First-principles data

DFT-r2SCAN run on interstitial H in amorphous In-Sn oxide (In:Sn = 1:1) (remark: a learned potential made the glass; not checked against measurements; the RPA puts such levels lower in energy; some of its traps are shallow in r2SCAN, and may ionise in a larger cell) finished: standard deviation over sites of the transition level (+1/-1) = 0.21 eV, standard deviation over sites of the transition level (+1/-1, after any downhill hop at each charge) = 0.21 eV
DD-PBE0 run on interstitial H in amorphous Al-Sn-Zn oxide (Al:Sn:Zn = 1:2:4) (remark: a learned potential made the glass; not checked against measurements; some of its traps are shallow in r2SCAN, and may ionise in a larger cell) finished: standard deviation over sites of the transition level (+1/-1) = 0.25 eV, standard deviation over sites of the transition level (+1/-1, after any downhill hop at each charge) = 0.29 eV